Q: What does LDA give for tetragonal BaO2 (space group I4/mmm) (+4.5% shear strain between [110] and [001])?
A: The theoretical minimum direct band gap is 2.055 eV.

Q: What does PBEsol give for tetragonal GaAlSb2 (space group P-4m2, #115)?
A: The volume per atom is 29 A^3/atom.

Task: estimate the PBE result for tetragonal ZnCdTe2 (space group P-4m2, #115).
Answer: formation energy referenced to the F-43m phases of CdTe and ZnTe 10.70 meV atom⁻¹

Task: estimate the PBEsol+D3 result for BeTe (space group F-43m) (+1.6% biaxial strain in the (001) plane).
Answer: volume per atom 22 A^3/atom